Calculated properties

Crystal; Space group; System; Functional; Result
FeCo₂PdN; P4/mmm, #123; -; TM; "D(E) averaged from about 0.2 eV below to about 0.2 eV above EF 0.642 states/eV per atom; near-EF spin polarization -64.17 %; maximum spin magnetic moment on a single atom 2.774 Bohr magnetons"
Ti₄InO₂S; P-6m2, #187; using the Ti₄InN₂S cell parameters; r²SCAN+rVV10; D(E) averaged from about 0.2 eV below to about 0.2 eV above EF 0.667 states/eV per atom